DFT results

* a-InGaZnO4, O atom (bonded to 1 In and 2 Ga at 1.88 to 2.21 Å), defect-free quenched configuration #1: HSE06 on r2SCAN geometries (remark: such values missed their lab check; a learned potential made the glass) oxygen-17 quadrupolar coupling C_Q 5.93 MHz
* reaction of NH3 with Ge(OH)2(GeH3)2 in water to give GeH4 and Ge(OH)2(NH2)(GeH3), 1 M in pure H2O, no dissociation, no explicit solvent waters: LC-ωPBE-D3(BJ)/SMD//B3LYP-D4 (remark: checked against only a few measurements) ΔG at 25 °C 5.5 kJ/mol